Calculated properties

With r2SCAN+D3(BJ), we obtain for orthorhombic C2N2Te [Cmce, #64] a strong-absorption edge at α = 10 × 10⁴ cm⁻¹ of 4.217 eV, a spectral reflectance at 589 nm of 10.47 %, a n(589 nm) of 1.957, an absorption index k at 589 nm of 0.000, a n(193 nm) of 2.057 and an absorption index k at 193 nm of 1.316.

Calculations on tetragonal MoCu2Se4 [I-42m, #121] with rev-vdW-DF2 yield a strong-absorption edge at α = 10 × 10⁴ cm⁻¹ of 1.448 eV, a spectral reflectance at 589 nm of 40.02 %, a n(589 nm) of 3.785, an absorption index k at 589 nm of 1.531, a n(193 nm) of 2.124 and an absorption index k at 193 nm of 1.445.

As measured, SnS2 (P-3m1) at ambient pressure has a refractive index of 2.85 (in the basal plane). With DD-RSH-CAM, we obtain for 4H-SnS2 [P63mc] (at 6 GPa) a strong-absorption edge at α = 10 × 10⁴ cm⁻¹ of 3.079 eV, a spectral reflectance at 589 nm of 25.35 %, a n(589 nm) of 3.028, an absorption index k at 589 nm of 0.000, a n(193 nm) of 3.168 and an absorption index k at 193 nm of 1.947.

As measured, Y2O3 (B, C2/m) at ambient pressure has a refractive index of 1.97 (at 589 nm). Calculations on monoclinic Y2O3 [C2/m] (at 5 GPa) with DFT (PBEsol) yield a strong-absorption edge at α = 10 × 10⁴ cm⁻¹ of 4.967 eV, a spectral reflectance at 589 nm of 13.94 %, a n(589 nm) of 2.192, an absorption index k at 589 nm of 0.000, a n(193 nm) of 2.868 and an absorption index k at 193 nm of 0.897.

Calculations on La2PbI2 [R-3m] (+1% biaxial strain in the (001) plane, other dimensions held) with r2SCAN+D3(BJ) yield a strong-absorption edge at α = 10 × 10⁴ cm⁻¹ of 0.826 eV, a spectral reflectance at 589 nm of 24.63 %, a n(589 nm) of 2.591, an absorption index k at 589 nm of 0.925, a n(193 nm) of 1.558 and an absorption index k at 193 nm of 1.748.

Calculations on tetragonal AlGa4CuTe8 [P-42m, #111] (+3% [001] uniaxial strain) with HSE06 hybrid DFT yield a strong-absorption edge at α = 10 × 10⁴ cm⁻¹ of 2.516 eV, a spectral reflectance at 589 nm of 27.78 %, a n(589 nm) of 3.203, an absorption index k at 589 nm of 0.272, a n(193 nm) of 1.814 and an absorption index k at 193 nm of 2.423.

With r2SCAN meta-GGA, we obtain for trirutile VTa2O6 (ε_biax = +3% in the (001) plane, all other strains zero) (remark: not the ground state) a strong-absorption edge at α = 10 × 10⁴ cm⁻¹ of 1.456 eV, a spectral reflectance at 589 nm of 17.37 %, a n(589 nm) of 2.096, an absorption index k at 589 nm of 0.749, a n(193 nm) of 2.167 and an absorption index k at 193 nm of 1.339.

Calculations on tetragonal VBi2AsO8 [I-4, #82] with r2SCAN0 yield a strong-absorption edge at α = 10 × 10⁴ cm⁻¹ of 4.720 eV, a spectral reflectance at 589 nm of 14.59 %, a n(589 nm) of 2.236, an absorption index k at 589 nm of 0.000, a n(193 nm) of 2.788 and an absorption index k at 193 nm of 0.936.

Calculations on tetragonal Ta2PdO6 [P-42_1m, #113] with HSE06 hybrid DFT yield a strong-absorption edge at α = 10 × 10⁴ cm⁻¹ of 1.698 eV, a spectral reflectance at 589 nm of 44.39 %, a n(589 nm) of 1.574, an absorption index k at 589 nm of 2.167, a n(193 nm) of 2.747 and an absorption index k at 193 nm of 1.415.

With MS-B86bl, we obtain for triclinic HgCdGe2P3As [P1, #1] a strong-absorption edge at α = 10 × 10⁴ cm⁻¹ of 1.633 eV, a spectral reflectance at 589 nm of 43.26 %, a n(589 nm) of 4.168, an absorption index k at 589 nm of 1.636, a n(193 nm) of 1.444 and an absorption index k at 193 nm of 2.367.

With r2SCAN meta-GGA, we obtain for orthorhombic AgLiTl2Br2Cl2 [Pmm2, #25] a strong-absorption edge at α = 10 × 10⁴ cm⁻¹ of 3.581 eV, a spectral reflectance at 589 nm of 14.37 %, a n(589 nm) of 2.221, an absorption index k at 589 nm of 0.000, a n(193 nm) of 1.885 and an absorption index k at 193 nm of 1.412.

Calculations on tetragonal CdAgCsSe2 [I-4m2, #119] with RS-DDH yield a strong-absorption edge at α = 10 × 10⁴ cm⁻¹ of 3.006 eV, a spectral reflectance at 589 nm of 19.63 %, a n(589 nm) of 2.573, an absorption index k at 589 nm of 0.196, a n(193 nm) of 2.573 and an absorption index k at 193 nm of 1.369.